First-principles data

Within DFT-LDA, NbAgCu4 (F-43m, No. 216) is found to have a mean density of states in a window of roughly ±0.2 eV centred on E_F of 0.446 states/eV per atom, a VRH shear modulus G of 92.89 GPa, a VRH Young's modulus of 242.6 GPa, a stiffness matrix element C11 of 310.1 GPa, a stiffness matrix element C12 of 157.2 GPa and a stiffness matrix element C44 of 105.8 GPa.

Within r²SCAN, U2Ni3Al (P6_3/mmc, No. 194) is found to have a mean density of states in a window of roughly ±0.4 eV centred on E_F of 1.142 states/eV per atom, a spin polarization near E_F of 14.51 % and a maximum spin magnetic moment on a single atom of 1.283 Bohr magnetons.